Formula  Symmetry  Theory  Formation energy referenced to the Pm-3m phases of CsBr and CsI [meV atom⁻¹]
Cs2IBr  P4/mmm, #123  PBEsol+D3  14.53